Computed values

## CaRhSi (space group P4/nmm)
HSE06 hybrid DFT results
electronic DOS in a window of about ±0.2 eV centered on the Fermi energy: 0.355 states/eV per atom

## Sc2FeCo3, (10-10)-oriented slab, about 8 Å thick (on the ordered crystal's own axes), with Nb for the outermost Sc
r2SCAN meta-GGA results
electronic DOS in a window of about ±0.2 eV centered on the Fermi energy: 1.035 states/eV per atom
spin polarization ratio near the Fermi energy: -34.56 %
maximum spin magnetic moment on a single atom: 2.716 Bohr magnetons

## Fe (space group R-3m), (0001) face, 13.5 Å film
AM05 results
electronic DOS in a window of about ±0.2 eV centered on the Fermi energy: 1.370 states/eV per atom

## SrAuP (space group I41md), (100) surface, 8.5 Å film
SG4 results
electronic DOS in a window of about ±0.2 eV centered on the Fermi energy: 0.383 states/eV per atom